First-principles data

## bare monoclinic-phase HfO2 (001) substrate, F atom (in C5HF6O2; bonded to C; F-C 1.35 Å; one of 3 alike) of reacted hexafluoroacetylacetone (enol) (split into C5HF6O2 (on Hf and O) and H (on O)), at a coverage of 0.95/nm²
HSE06 ΔSCF on r2SCAN+rVV10 geometries results
remark: its lab check passed, but had no case like this; the surface is metastable, as it has a lower form; other products may be lower
F 1s core ionization energy (relative to the vacuum level of the surface with no adsorbate, calibrated using one experimental peak): 692.65 eV